First-principles data

r²SCAN predicts that the (001) surface plane of Sr4WO7 (P21, monoclinic) has a surface energy of 0.78 J/m². r²SCAN predicts that the (210) surface plane of ullmannite-type BiIrSe (remark: may be polar) has a surface energy of 1.14 J/m². r²SCAN predicts that the (0001) surface plane of NaLiTlMgSbSe4 (P63mc, hexagonal) (remark: may be polar) has a surface energy of 0.21 J/m². r²SCAN+rVV10 predicts that the (0001) surface plane of 1T-TaSe2 has a surface energy of 0.20 J/m². r²SCAN predicts that the (103) surface plane of Zn4PS2Br (I-4, tetragonal) has a surface energy of 0.55 J/m². r²SCAN+rVV10 predicts that the (001) surface plane of Bi3B4Br5 (P1, triclinic) (remark: may be polar) has a surface energy of 0.29 J/m². r²SCAN+rVV10 predicts that the (111) surface plane of Tl2CS3 (Cmcm, orthorhombic) has a surface energy of 0.26 J/m². r²SCAN gives the (010) surface plane of FeNi4N (Cmmm, orthorhombic) a surface energy of 0.47 J/m². r²SCAN gives the (10-12) surface of ScHfMo3C5 (P63mc) a surface energy of 2.61 J/m². r²SCAN predicts that the (011) surface plane of Pb3CdRu4O14 (Pmna, orthorhombic) has a surface energy of 1.04 J/m². r²SCAN predicts that the (101) surface plane of L10 PtCd has a surface energy of 1.18 J/m². r²SCAN+rVV10 gives the (150) surface plane of CsNaBa2Hg2Se2S2F2 (C2/m, monoclinic) a surface energy of 0.40 J/m². r²SCAN gives the (013) surface plane of Ta7WSi16 (F222, orthorhombic) a surface energy of 2.12 J/m². r²SCAN predicts that the (11-22) surface of LiCu3Zr2O6 (P63/mcm) has a surface energy of 1.04 J/m². r²SCAN gives the (10-13) surface plane of ordered WTe0.5S1.5 (P3m1, trigonal) (remark: may be polar) a surface energy of 0.79 J/m². r²SCAN gives the (001) surface plane of Nb3GaSi5 (C2, monoclinic) a surface energy of 2.22 J/m².